DFT results

gas-phase dissociation MoO2(NMe2)2 → MoO(NMe2)2 + O
functional: ωB97M-V//ωB97X-D3(BJ)
remark: not checked against measurements
dissociation energy at 0 K: 6.47 eV

the gas-phase dissociation RuH2Cl → RuH2 + Cl
functional: r²SCAN-D4//ωB97X-D3(BJ)
remark: not checked against measurements; a species has a lower, rearranged form
dissociation energy at 0 K: 3.57 eV

unimolecular decomposition of SnHF(g) to SnH(g) and F(g)
functional: B2GP-PLYP-D3(BJ)//ωB97X-D3(BJ)
remark: not checked against measurements
dissociation energy at 0 K: 4.91 eV

SnCl3(OH) → SnCl3 + OH (gas phase)
functional: B2GP-PLYP-D3(BJ)//ωB97X-D3(BJ)
remark: not checked against measurements
dissociation energy at 0 K: 3.57 eV

WF(OH) → WF + OH (gas phase)
functional: ωB97M-V//ωB97X-D3(BJ)
remark: not checked against measurements; a ground state's spin is unsure
dissociation energy at 0 K: 5.60 eV

gas-phase diatomic BaI dissociating to Ba + I
functional: CCSD(T)//ωB97X-D3(BJ)
remark: not checked against measurements; the neutral has a lower form
dissociation energy at 0 K: 3.09 eV

gas-phase dissociation RhMeF → RhF + CH3
functional: PBE0-D3(BJ)//ωB97X-D3(BJ)
remark: not checked against measurements
dissociation energy at 0 K: 2.21 eV

gas-phase diatomic BaCl dissociating to Ba + Cl
functional: B2GP-PLYP-D3(BJ)//ωB97X-D3(BJ)
remark: not checked against measurements
dissociation energy at 0 K: 4.67 eV

gas-phase dissociation Ge(OH)(OiPr) → Ge(OH) + OiPr
functional: r²SCAN-D4//ωB97X-D3(BJ)
remark: not checked against measurements
dissociation energy at 0 K: 3.91 eV

Mo(CO)3 → Mo(CO)2 + CO (gas phase)
functional: ωB97M-V//ωB97X-D3(BJ)
remark: not checked against measurements; a ground state's spin is unsure
dissociation energy at 0 K: 2.36 eV

gas-phase dissociation MoCp2(OMe) → MoCp2 + OCH3
functional: ωB97M-V//ωB97X-D3(BJ)
remark: not checked against measurements
dissociation energy at 0 K: 2.64 eV

the gas-phase dissociation ZrCl3(OMe) → ZrCl3 + OCH3
functional: CCSD(T)//ωB97X-D3(BJ)
remark: not checked against measurements
dissociation energy at 0 K: 5.12 eV